Simulation summary

[BEEF-vdW on rescaled rev-vdW-DF2 geometries] P absorbed interstitially just under the (100) surface of Ir, 1.7 P nm⁻², minimum-energy site for 2.15 Å ≤ depth ≤ 4.3 Å (remark: the same calculation in rev-vdW-DF2 missed its lab check on pure metals; the real surface reconstructs, unlike this one; a host atom moved far off its site; reference state: not fully relaxed): energy relative to P on the surface = 4.30 eV